Calculated properties

[r2SCAN meta-GGA] In2Al3N5 (R-3m): formation energy from the elements = -0.7 eV atom⁻¹
[DFT (PBEsol)] Pb2CdS3 (Immm), +1.5% biaxial strain in the (001) plane: mean atomic volume = 24 Å3/atom